Computed values

Crystal	Space group	System	Method	Remark	Isotropic HFCC for lanthanum-139 [MHz]	Anisotropic ¹³⁹La hyperfine coupling constant b (A∥ = a + 2b) [MHz]
monoclinic ZrO2	P21/c	La on Zr's site next to interstitial H, charge +1, spin 1/2, about C1 symmetry, nucleus: La with 7 O at 2.29 to 2.45 Å and 1 H at 2.86 Å, part of the defect, 2.35 Å from the atom with the most spin	HSE06 hybrid DFT	a lower, rearranged state exists; the isotropic part lacks core polarization	122	39.9
baddeleyite-type hafnium oxide	-	La_Hf-S_O associate, charge 0, spin 1/2, on the O site with 3 Hf at a mean 2.08 Å, about C1 symmetry, nucleus: La with 6 O at 2.24 to 2.45 Å and 1 S at 2.94 Å, part of the defect, 2.94 Å from the atom with the most spin	DD-PBE0 on HSE06 geometries	this charge is never the stable one; the isotropic part lacks core polarization	47.3	16.3
hexagonal lanthanum oxide	-	Sr_La-V_O associate, charge 0, spin 1/2, on the O site with 6 La at a mean 2.73 Å, about Cs symmetry, nucleus: La with 6 O at 2.30 to 2.76 Å, 3.93 Å from the atom with the most spin, mean of 2 alike	r²SCAN on HSE06 geometries	the isotropic part lacks core polarization	162	22.8
corundum (alumina)	-	Hf_Al-La_Al associate, charge +2, spin 1/2, about C1 symmetry, nucleus: La with 11 O at 2.13 to 3.06 Å, part of the defect, 4.13 Å from the atom with the most spin	r²SCAN on HSE06 geometries	the isotropic part lacks core polarization	40.4	59.1